Computed values

With r2SCAN on r2SCAN+rVV10 geometries, we obtain for a C atom (in C2H4; bonded to 2 H and C, and to Si of the surface; one of 2 alike) of reacted C2H4 (inserted into a surface Si-Si bond) on F-covered Si(100)-p(2×1) with all dimers doubly occupied (one F per dimer Si) (adsorption density 0.85 nm⁻²) (remark: other products may be lower) a ground-state q_Bader(C) of -0.72 e, a net Bader charge of the core-ionized carbon atom, core-hole charge included of -1.38 e and an adsorbate's uptake of Bader electrons in response to core ionisation (overstates the charge transfer) of 0.37. Calculations on a C atom (bonded to O and W; one of 5 alike) of intact adsorbed W(CO)6 on clean m-HfO2(-111) (adsorption density 0.76 nm⁻²) with r2SCAN on r2SCAN+rVV10 geometries yield a ground-state q_Bader(C) of 0.92 e, a net Bader charge of the core-ionized carbon atom, core-hole charge included of 0.38 e, an adsorbate's uptake of Bader electrons in response to core ionisation (overstates the charge transfer) of 0.16 and a spread of initial-state C 1s binding-energy shifts over like sites (maximum minus minimum) of 0.51 eV. Calculations on a C atom (in C5H7O2; bonded to O and 2 C; one of 2 alike) of reacted acetylacetone (enol) (split into C5H7O2 (on Zn) and H (on O)) on clean wz-ZnO(10-10) surface (adsorption density 0.75 nm⁻²) with r2SCAN on r2SCAN+rVV10 geometries (remark: other products may be lower) yield a ground-state q_Bader(C) of 0.78 e. Calculations on a C atom (in CH3; bonded to 3 H, and to 2 Cu of the surface; one of 2 alike) of reacted InMe3 (split into CH3In (on Cu) and 2 × CH3 (on Cu)) on bare Cu(100) (coverage 0.99 per nm²) with r2SCAN on r2SCAN+rVV10 geometries (remark: other products may be lower) yield a ground-state q_Bader(C) of -0.35 e, a net Bader charge of the core-ionized carbon atom, core-hole charge included of -1.18 e and an adsorbate's uptake of Bader electrons in response to core ionisation (overstates the charge transfer) of 0.72. With r2SCAN on r2SCAN+rVV10 geometries, we obtain for a C atom (bonded to 2 H, O and C; one of 3 alike) of intact adsorbed (3-aminopropyl)triethoxysilane on amorphous SiO2 with 4.1 F atoms/nm² (adsorption density 0.69 nm⁻²) (remark: one small patch, and a learned potential made the glass; the surface is metastable, as it has a lower form) a ground-state q_Bader(C) of 0.47 e, a net Bader charge of the core-ionized carbon atom, core-hole charge included of -0.57 e, an adsorbate's uptake of Bader electrons in response to core ionisation (overstates the charge transfer) of 0.05 and a spread of initial-state C 1s binding-energy shifts over like sites (maximum minus minimum) of 0.10 eV. With r2SCAN on r2SCAN+rVV10 geometries, we obtain for a C atom (bonded to 2 H and C, and to Ta of the surface; one of 2 alike) of intact adsorbed C2H4 on distorted form of the adsorbate-free c-TaN(100) surface (adsorption density 0.65 nm⁻²) (remark: the thin slab distorts; the surface is metastable, as it has a lower form) a ground-state q_Bader(C) of -0.33 e, a net Bader charge of the core-ionized carbon atom, core-hole charge included of -1.14 e and an adsorbate's uptake of Bader electrons in response to core ionisation (overstates the charge transfer) of 0.59. With r2SCAN on r2SCAN+rVV10 geometries, we obtain for a C atom (bonded to 2 C and F) of intact adsorbed hexafluorobutadiene on pristine β-Si3N4(0001) (adsorption density 0.67 nm⁻²) (remark: the surface is metastable, as it has a lower form; at best metastable, as a reacted form is lower; less sure, as electrons probably drifted into a level that the hole pulls down) a net Bader charge of the core-ionized carbon atom, core-hole charge included of -0.66 e and an adsorbate's uptake of Bader electrons in response to core ionisation (overstates the charge transfer) of 0.51. Calculations on a C atom (in CO; bonded to O, and to 3 Ta of the surface) of reacted CO2 (split into CO (on Ta) and O (on Ta)) on bare Ta(110) surface (adsorption density 0.81 nm⁻²) with r2SCAN on r2SCAN+rVV10 geometries (remark: other products may be lower) yield a ground-state q_Bader(C) of -0.41 e, a net Bader charge of the core-ionized carbon atom, core-hole charge included of -0.79 e and an adsorbate's uptake of Bader electrons in response to core ionisation (overstates the charge transfer) of 0.99. Calculations on a C atom (in a molecule with no bond to the surface; bonded to 3 H and C; one of 3 alike) of intact adsorbed tBuCOOH on hydroxylated α-Al2O3(0001) slab carrying 15.3 bridging OH groups per square nanometer of surface (adsorption density 0.73 nm⁻²) with r2SCAN on r2SCAN+rVV10 geometries yield a ground-state q_Bader(C) of 0.00 e, a net Bader charge of the core-ionized carbon atom, core-hole charge included of -1.08 e, an adsorbate's uptake of Bader electrons in response to core ionisation (overstates the charge transfer) of 0.05 and a spread of initial-state C 1s binding-energy shifts over like sites (maximum minus minimum) of 0.26 eV. With r2SCAN on r2SCAN+rVV10 geometries, we obtain for a C atom (in C2H3O2; bonded to 3 H and C) of reacted acetic acid (split into C2H3O2 (on In) and H (on O)) on In2O3(111) (bixbyite, hydroxylated, bridging OH: 3.4 nm⁻²) (adsorption density 0.56 nm⁻²) (remark: other products may be lower) a ground-state q_Bader(C) of 0.05 e, a net Bader charge of the core-ionized carbon atom, core-hole charge included of -1.08 e and an adsorbate's uptake of Bader electrons in response to core ionisation (overstates the charge transfer) of 0.14. Calculations on a C atom (bonded to 3 H and C) of intact adsorbed Si(nPr)(OMe)3 on bare Mo(110) surface (adsorption density 0.65 nm⁻²) with r2SCAN on r2SCAN+rVV10 geometries (remark: at best metastable, as a reacted form is lower; a charge-transfer final state, so the main line may lie higher) yield a net Bader charge of the core-ionized carbon atom, core-hole charge included of -1.17 e and an adsorbate's uptake of Bader electrons in response to core ionisation (overstates the charge transfer) of 0.72. With r2SCAN on r2SCAN+rVV10 geometries, we obtain for a C atom (bonded to O and 2 C, and to Ge of the surface) of intact adsorbed acetone on Ge(100)-p(2×2) (clean, buckled dimers) (adsorption density 0.78 nm⁻²) a ground-state q_Bader(C) of 0.35 e, a net Bader charge of the core-ionized carbon atom, core-hole charge included of -0.61 e and an adsorbate's uptake of Bader electrons in response to core ionisation (overstates the charge transfer) of 0.64. With r2SCAN on r2SCAN+rVV10 geometries, we obtain for a C atom (in C4H13N2OZr; bonded to 3 H and N; one of 4 alike) of the adsorbed product of the step O-Zr(NMe2)3* + H2O → O-Zr(NMe2)2(OH)* + HNMe2 (earlier: Zr(NMe2)4 binds at O-H and loses NMe2 as HNMe2) on (0001)-oriented hexagonal La2O3 with a hydroxylated surface carrying 10.0 OH sites per nm² (adsorption density 0.83 nm⁻²) (remark: one of several forms of this termination; the surface is metastable, as it has a lower form; the product may have lower forms; a little less sure, as it converged slowly) a net Bader charge of the core-ionized carbon atom, core-hole charge included of -0.74 e and an adsorbate's uptake of Bader electrons in response to core ionisation (overstates the charge transfer) of 0.14. With r2SCAN on r2SCAN+rVV10 geometries, we obtain for a C atom (in C2H7NSi; bonded to 3 H and N; one of 2 alike) of reacted SiH3(NMe2) (split into C2H7NSi (on Ir and O), H (on Ir) and OH (with O from the slab, with no bond to the surface)) on Ir(111) slab with a p(2×2) array of O adatoms in threefold fcc positions (¼ monolayer) (adsorption density 0.98 nm⁻²) (remark: other products may be lower) a ground-state q_Bader(C) of 0.24 e, a net Bader charge of the core-ionized carbon atom, core-hole charge included of -0.81 e and an adsorbate's uptake of Bader electrons in response to core ionisation (overstates the charge transfer) of 0.46. With r2SCAN on r2SCAN+rVV10 geometries, we obtain for a C atom (in CH3; bonded to 3 H, and to Mg of the surface) of the adsorbed product of the step AlMe3 → AlMe2* + Me* on clean MgO(100) (adsorption density 0.71 nm⁻²) (remark: the product may have lower forms) a ground-state q_Bader(C) of -0.49 e, a net Bader charge of the core-ionized carbon atom, core-hole charge included of -1.23 e and an adsorbate's uptake of Bader electrons in response to core ionisation (overstates the charge transfer) of 0.15. Calculations on a C atom (in C2H8NOSn; bonded to 3 H and N; one of 2 alike) of the adsorbed product of the step (O)2Sn(NMe2)2* + H2O → (O)2Sn(NMe2)(OH)* + HNMe2 (earlier: Sn(NMe2)4 binds at O-H and loses NMe2 as HNMe2, then the grafted group loses NMe2 as HNMe2 to another O-H) on hydroxylated SnO2(110) surface of rutile carrying 4.7 terminal plus 4.7 bridging OH per nm² (adsorption density 0.78 nm⁻²) with r2SCAN on r2SCAN+rVV10 geometries (remark: one NMe2 had taken a further hydrogen beforehand, which the equation doesn't show; the product may have lower forms) yield a ground-state q_Bader(C) of 0.31 e, a net Bader charge of the core-ionized carbon atom, core-hole charge included of -0.78 e, an adsorbate's uptake of Bader electrons in response to core ionisation (overstates the charge transfer) of 0.15 and a spread of initial-state C 1s binding-energy shifts over like sites (maximum minus minimum) of 0.32 eV.